corundum (Al₂O₃), carbon atom occupying an oxygen lattice site adjacent to a fluorine atom occupying an oxygen lattice site, charge 0, spin 1/2, about C1 symmetry, nucleus: O with 4 Al at 1.84 to 1.97 Å, 2.86 Å from the atom with the most spin by r²SCAN on HSE06 geometries (remark: in a test radical the isotropic part was over 25% off the all-electron value) => ¹⁷O isotropic hyperfine coupling constant -14.2 MHz, axial component of the ¹⁷O hyperfine tensor, (A∥ − A_iso)/2 -3.61 MHz
OH adsorbed on the Rh(111) surface with 1.9 preadsorbed Cp ligands per nm², lateral cell area: 1.57 nm² by rev-vdW-DF2 (remark: this method missed its lab check on clean surfaces; the clean surface's cell may differ in width) => weakening of adsorption relative to the clean surface (positive if weaker) 0.00 eV
reaction SiH3CH3* → CH3* + SiH3* on Si-terminated CoSi2(111) precovered with 0.7 iPr-dad per nm², 1.49 nm² cell, iPr-dad: 1,4-diisopropyl-1,4-diazabutadiene by harmonic transition-state theory on RPBE//rev-vdW-DF2 (remark: the reactant is unbound in this method, so this means little) => log10 of the forward rate constant in s⁻¹ at 200 °C -11.6, log10 of the forward rate constant in s⁻¹ at 300 °C -7.6, log10 of the forward rate constant in s⁻¹ at 400 °C -4.7
N₂H₄(ads) on bare β-phase Si₃N₄(0001), not dissociated, surface concentration 0.67E14 cm-2 by ωB97M-V//r²SCAN+rVV10 (remark: not checked against measurements; the surface is metastable, as it has a lower form) => energy of adsorption, negative when adsorption is favorable -3.01 eV
wurtzite AlN (P63mc), interstitial N, net spin 2 μB at charge +1 and 1 μB at charge 0 by HISS (remark: such values missed their lab check) => PL band width W(0 K) for electron capture by the +1 state 0.56 eV, photoluminescence linewidth at 0 K for recombination of a valence-band hole with the defect in charge state 0 0.68 eV
Y on Ti's site in amorphous TiSi, mean over sites by PBEsol on r²SCAN geometries (remark: not checked against measurements; a learned potential made the glass) => energy of substitution with Y and Ti chemical potentials taken from the bulk elements 0.55 eV
aqueous reaction of water with the CdTe model cluster Cd(OH)(H₂O)₂-TeH that breaks the Cd–Te bond, hydrolysis pathway, in pure water, 3 extra water molecules treated explicitly by ωB97M-V/SMD//B3LYP-D4 (remark: this method missed its lab check; the metal has fewer neighbors than in many solids, so may react far more easily than its film; the metal may hold too few waters; ωB97M-V's barriers on metals are below measured ones) => gas-phase electronic contribution to ΔG‡ at 25 °C 124.2 kJ mol⁻¹, continuum solvation component of the Gibbs free energy barrier at 25 °C -55.8 kJ mol⁻¹, ΔZPE‡ at 25 °C -7.4 kJ mol⁻¹, thermal contribution to the activation enthalpy (excluding zero-point energy) at 25 °C 1.9 kJ mol⁻¹, -TΔS term in the Gibbs free energy barrier at 25 °C -4.7 kJ mol⁻¹
antipolar orthorhombic (Pbca) HfO2 with Sc on 6.25% of the cation sites and compensating vacancies on 1.56% of the O sites, clamped to the polar phase's (111) plane at +3% biaxial strain, in its own lowest orientation, one quasi-random Hf30Sc2O63 cell by HSE06 on r²SCAN+rVV10 geometries (remark: not checked against measurements) => offset of the highest occupied level from that of the polar Pca2_1 film, aligned at the anions -0.05 eV, CBO with respect to the polar Pca21 film, aligned at the anions -0.16 eV